We ran OFR2 on MgYSn2 [P4/mmm] and found that its average DOS within approximately ±0.4 eV of the Fermi level is 0.491 states/eV per atom.

We ran DFT (PBEsol) on a neutral Ni-on-Pd antisite (next to 3 Ni and 9 Pd) in Pd4Ni [R-3m] (35-atom cell) and found that its average DOS within approximately ±0.4 eV of the Fermi level is 1.521 states/eV per atom, its spin polarisation in the vicinity of the Fermi level is -35.63 %, its net μ_spin per cell is 14.79 μB and its largest local spin magnetic moment μ_spin is 0.915 μB.

We ran hybrid DFT (HSE06) on a neutral vacancy on the Pt sublattice in YPtPdIn [P63mc] (32-atom cell) and found that its average DOS within approximately ±0.4 eV of the Fermi level is 0.458 states/eV per atom.

We ran DFT (r2SCAN) on a neutral vacancy on the Nb sublattice in Nb4InTe4Se4 [F-43m] (52-atom cell) (remark: doubtful: the cells may differ in a second way, such as a distortion that only some of them made, so their differences needn't come from the stated change) and found that its average DOS within approximately ±0.4 eV of the Fermi level is 0.483 states/eV per atom.

We ran TASK on a neutral Ba antisite on the In site (next to 2 Ag and 3 In) in BaAgIn6 [P4/mmm] (32-atom cell) and found that its average DOS within approximately ±0.4 eV of the Fermi level is 0.305 states/eV per atom.

We ran DFT (PBEsol) on Ga substituting for Si (site 2 of 2) in MoSi3C4 [Pmm2] (16.7% Ga) and found that its average DOS within approximately ±0.4 eV of the Fermi level is 0.355 states/eV per atom.

We ran DFT (PBEsol) on Fe3Al4 [I4/mmm] and found that its average DOS within approximately ±0.4 eV of the Fermi level is 0.504 states/eV per atom, its spin polarisation in the vicinity of the Fermi level is 13.74 % and its largest local spin magnetic moment μ_spin is 1.819 μB.

We ran DFT (r2SCAN) on a neutral Sn interstitial in CaIn2SnTe4 [P2/m] (32-atom cell) and found that its average DOS within approximately ±0.4 eV of the Fermi level is 0.349 states/eV per atom.